Computed values

compound; system; functional; remark; mean bond length ⟨r⟩ of the stretching bonds [angstrom]
OH-terminated α-cristobalite SiO2(101) with 4.9 single Si-OH groups per nm²; band of the O-H stretch of weakly hydrogen-bonded OH bonded to Si (3 modes per cell) at the reacting site before the step La-O-H* + HfCl4 → La-O-HfCl3* + HCl (earlier: LaCp3 binds at O-H and loses Cp as CpH, then H2O replaces the grafted group's Cp with OH, releasing CpH (twice)), 1.6 nm² cell; DFT-PBEsol; other bonds also changed, which the equation doesn't show; 0.977